Formula; Symmetry; Functional; Mixing enthalpy with respect to Pnnm CN and Pnnm SiN [meV per atom]
orthorhombic SiCN2; Pmn2_1; RPA@r2SCAN; 250.5